DFT results

C$_{11}$H$_{20}$N$_{2}$S$_{3}$ [P1, #1] by rVV10 -> cell volume per atom 9.7 Å³ per atom
BaPdS$_{2}$ [Cmcm, #63], -3% biaxial strain parallel to (001) by optB88-vdW -> cell volume per atom 24.9 Å³ per atom